Simulation summary

Within r2SCAN+rVV10, a Ge substitutional on Mo in 3R-MoS₂ is found to have a nearest-neighbour Ge–S distance, charge state 0 of 2.42 Å, a Ge off-site displacement, q = 0 of 0.02 Å, a nearest-neighbour Ge–S distance, charge state -1 of 2.41 Å, a Ge off-site displacement, q = -1 of 0.00 Å, a nearest-neighbour Ge–S distance, charge state -2 of 2.42 Å and a Ge off-site displacement, q = -2 of 0.01 Å.
Within DD-RSH-CAM, a Ge substitutional on S in CdI2-type HfS₂ is found to have a nearest-neighbour Ge–S distance, charge state +4 of 2.40 Å, a Ge off-site displacement, q = +4 of 1.62 Å, a nearest-neighbour Ge–Hf distance, charge state 0 of 2.80 Å, a Ge off-site displacement, q = 0 of 0.35 Å, a nearest-neighbour Ge–Hf distance, charge state -1 of 2.66 Å and a Ge off-site displacement, q = -1 of 0.38 Å.